Within DFT-PBEsol, MnFe3Co4B4 (space group Amm2) is found to have a net magnetic moment μ of 0.81 μB/atom.
Within DFT-PBEsol, the (1 0 0) facet of CrTaO₄ (chromium tantalum oxide) (space group No. 31) (6.1 Å slab) is found to have a net magnetic moment μ of 0.50 μB/atom.
Within DFT-PBE, a (001)-oriented film of Co-Pd compound Co₂Pd (~12 Å thick ({110} of the parent cubic lattice), outermost Co replaced by Mn) is found to have a net magnetic moment μ of 1.79 μB/atom.
The (0 0 1) facet of FeB (iron boride) (space group No. 62) (9.9 Å slab) was studied in LDA (VWN), where its net magnetic moment μ equals 0.73 μB/atom.
Within revPBE, the (1 0 1) facet of FeO (iron oxide) (space group No. 131) (4.8 Å slab) (remark: not the ground state) is found to have a net magnetic moment μ of 1.47 μB/atom.
The (1 1 0) facet of CrMnTe₂ (chromium manganese telluride) (space group No. 123) (5.7 Å slab) was studied in DFT (LDA), where its net magnetic moment μ equals 2.15 μB/atom.
Within PBE+D3(BJ), an atomically thin sheet of VSnS₄ (vanadium tin sulfide) (space group No. 12) (1L) is found to have a net magnetic moment μ of 0.13 μB/atom.
Within DFT (LDA), a (010) film of CoFe (about 12 Å thick ({110} on the underlying cubic axes), with Mn for the outermost Fe) is found to have a net magnetic moment μ of 2.13 μB/atom.
Within rev-vdW-DF2, an atomically thin sheet of Cr₄S₃OBr₄ is found to have a net magnetic moment μ of 1.00 μB/atom.
Within DFT-PBEsol, YMn₆Sn₅Ge (yttrium manganese tin germanide) (space group No. 187) is found to have a net magnetic moment μ of 0.97 μB/atom.
Within RPBE, V₂CoNiSiGe (space group No. 24) is found to have a net magnetic moment μ of 0.14 μB/atom.
The (112̄0) facet of Rh-Co compound RhCo (space group No. 166) (5.2 Å slab) was studied in DFT-PBEsol, where its net magnetic moment μ equals 1.38 μB/atom.
The (111) surface of VPt3 (space group Pm-3m) (11.3 Å film) was studied in DFT-PBEsol, where its net magnetic moment μ equals 0.24 μB/atom.
Within DFT (LDA), CrBr₂ (chromium bromide) (space group No. 12) (remark: not the ground state) is found to have a net magnetic moment μ of 1.33 μB/atom.
Within DFT-PBE, the (1 1 0) facet of fct CoPt (11.3 Å slab) is found to have a net magnetic moment μ of 1.16 μB/atom.
Within WC, a (101̄0)-oriented film of MnSb (manganese antimonide) (roughly 10 Å in thickness, outermost Sb sites occupied by Bi) is found to have a net magnetic moment μ of 1.59 μB/atom.